DFT results

With r2SCAN+rVV10, we obtain for o-PSi an average volume of silicon atoms by Bader partitioning of 11.4 Å^3 and an average volume of phosphorus atoms by Bader partitioning of 30.2 Å^3.
Calculations on Cu3Pt4Sb (#139) with r²SCAN yield an average volume of platinum atoms by Bader partitioning of 17.5 Å^3, an average volume of copper atoms by Bader partitioning of 10.4 Å^3 and an average volume of antimony atoms by Bader partitioning of 14.9 Å^3.
With r²SCAN, we obtain for GeMn7N2 (#123) an average volume of manganese atoms by Bader partitioning of 12.3 Å^3, an average volume of germanium atoms by Bader partitioning of 21.1 Å^3 and an average volume of nitrogen atoms by Bader partitioning of 9.8 Å^3.
Calculations on Ge2Hf3Ru3Si (#189) with r²SCAN yield an average volume of hafnium atoms by Bader partitioning of 13.1 Å^3, an average volume of ruthenium atoms by Bader partitioning of 18.4 Å^3, an average volume of germanium atoms by Bader partitioning of 18.3 Å^3 and an average volume of silicon atoms by Bader partitioning of 11.9 Å^3.
Calculations on Ba3InRh2O9 (P63/mmc) with r²SCAN yield an average volume of barium atoms by Bader partitioning of 22.4 Å^3, an average volume of indium atoms by Bader partitioning of 10.6 Å^3, an average volume of rhodium atoms by Bader partitioning of 10.1 Å^3 and an average volume of oxygen atoms by Bader partitioning of 12.6 Å^3.
With r²SCAN, we obtain for EuCr2As2 (I4/mmm) an average volume of europium atoms by Bader partitioning of 20.3 Å^3, an average volume of chromium atoms by Bader partitioning of 13.5 Å^3 and an average volume of arsenic atoms by Bader partitioning of 26.3 Å^3.
With r2SCAN+U+rVV10, we obtain for RbSn2VF8 (P-1) an average volume of rubidium atoms by Bader partitioning of 25.6 Å^3, an average volume of tin atoms by Bader partitioning of 23.0 Å^3, an average volume of vanadium atoms by Bader partitioning of 7.8 Å^3 and an average volume of fluorine atoms by Bader partitioning of 14.4 Å^3.
Calculations on AuPd2Pt (#160) with r²SCAN yield an average volume of palladium atoms by Bader partitioning of 14.8 Å^3, an average volume of platinum atoms by Bader partitioning of 16.4 Å^3 and an average volume of gold atoms by Bader partitioning of 16.6 Å^3.
Calculations on Cs2NpO12Pa3 (#166) with r²SCAN yield an average volume of cesium atoms by Bader partitioning of 42.7 Å^3, an average volume of protactinium atoms by Bader partitioning of 15.9 Å^3, an average volume of neptunium atoms by Bader partitioning of 13.2 Å^3 and an average volume of oxygen atoms by Bader partitioning of 17.7 Å^3.
With r2SCAN+rVV10, we obtain for Na4Sb2Sr (#166) an average volume of sodium atoms by Bader partitioning of 11.5 Å^3, an average volume of strontium atoms by Bader partitioning of 22.8 Å^3 and an average volume of antimony atoms by Bader partitioning of 68.7 Å^3.
With r²SCAN, we obtain for GaMgSrZn2 (#107) an average volume of strontium atoms by Bader partitioning of 20.7 Å^3, an average volume of magnesium atoms by Bader partitioning of 10.3 Å^3, an average volume of zinc atoms by Bader partitioning of 26.0 Å^3 and an average volume of gallium atoms by Bader partitioning of 28.0 Å^3.
With r²SCAN, we obtain for Nb2Si4V3 (#14) an average volume of niobium atoms by Bader partitioning of 14.4 Å^3, an average volume of vanadium atoms by Bader partitioning of 10.3 Å^3 and an average volume of silicon atoms by Bader partitioning of 16.5 Å^3.
With r2SCAN+rVV10, we obtain for C7H7BrOS (P212121) an average volume of carbon atoms by Bader partitioning of 11.2 Å^3, an average volume of hydrogen atoms by Bader partitioning of 6.2 Å^3, an average volume of oxygen atoms by Bader partitioning of 18.1 Å^3, an average volume of sulfur atoms by Bader partitioning of 16.9 Å^3 and an average volume of bromine atoms by Bader partitioning of 36.7 Å^3.
Calculations on Y2NiPt3Al4 (P-4m2) with r²SCAN yield an average volume of yttrium atoms by Bader partitioning of 15.4 Å^3, an average volume of nickel atoms by Bader partitioning of 18.8 Å^3, an average volume of platinum atoms by Bader partitioning of 33.2 Å^3 and an average volume of aluminum atoms by Bader partitioning of 7.3 Å^3.
With r²SCAN, we obtain for AuO8P2Pa (#12) an average volume of gold atoms by Bader partitioning of 32.6 Å^3, an average volume of protactinium atoms by Bader partitioning of 15.9 Å^3, an average volume of phosphorus atoms by Bader partitioning of 2.9 Å^3 and an average volume of oxygen atoms by Bader partitioning of 17.2 Å^3.
With r²SCAN, we obtain for In2LaNiRh (#129) an average volume of lanthanum atoms by Bader partitioning of 22.9 Å^3, an average volume of nickel atoms by Bader partitioning of 18.6 Å^3, an average volume of rhodium atoms by Bader partitioning of 21.6 Å^3 and an average volume of indium atoms by Bader partitioning of 21.3 Å^3.
With r²SCAN, we obtain for Ba6RhPtAg (P-31c) an average volume of barium atoms by Bader partitioning of 43.5 Å^3, an average volume of rhodium atoms by Bader partitioning of 44.6 Å^3, an average volume of platinum atoms by Bader partitioning of 45.4 Å^3 and an average volume of silver atoms by Bader partitioning of 57.1 Å^3.
With r²SCAN, we obtain for AuCu6Pd12 (#148) an average volume of palladium atoms by Bader partitioning of 15.2 Å^3, an average volume of copper atoms by Bader partitioning of 11.4 Å^3 and an average volume of gold atoms by Bader partitioning of 16.6 Å^3.
Calculations on Fe4S5 (#85) with r2SCAN+rVV10 yield an average volume of iron atoms by Bader partitioning of 11.6 Å^3 and an average volume of sulfur atoms by Bader partitioning of 26.9 Å^3.
Calculations on AlGaTaZn (#119) with r²SCAN yield an average volume of tantalum atoms by Bader partitioning of 19.6 Å^3, an average volume of zinc atoms by Bader partitioning of 14.5 Å^3, an average volume of gallium atoms by Bader partitioning of 16.5 Å^3 and an average volume of aluminum atoms by Bader partitioning of 10.9 Å^3.
Calculations on Ge4La2Pd3Pt (#115) with r²SCAN yield an average volume of lanthanum atoms by Bader partitioning of 21.5 Å^3, an average volume of palladium atoms by Bader partitioning of 20.0 Å^3, an average volume of platinum atoms by Bader partitioning of 22.7 Å^3 and an average volume of germanium atoms by Bader partitioning of 17.3 Å^3.
With r²SCAN, we obtain for AuCrS4 (#10) an average volume of gold atoms by Bader partitioning of 20.9 Å^3, an average volume of chromium atoms by Bader partitioning of 9.8 Å^3 and an average volume of sulfur atoms by Bader partitioning of 21.6 Å^3.
Calculations on HoPt2Si (Pnma) with r²SCAN yield an average volume of holmium atoms by Bader partitioning of 14.5 Å^3, an average volume of platinum atoms by Bader partitioning of 21.4 Å^3 and an average volume of silicon atoms by Bader partitioning of 11.5 Å^3.
With r²SCAN, we obtain for HfTi4Zn (#123) an average volume of hafnium atoms by Bader partitioning of 23.5 Å^3, an average volume of titanium atoms by Bader partitioning of 15.6 Å^3 and an average volume of zinc atoms by Bader partitioning of 19.5 Å^3.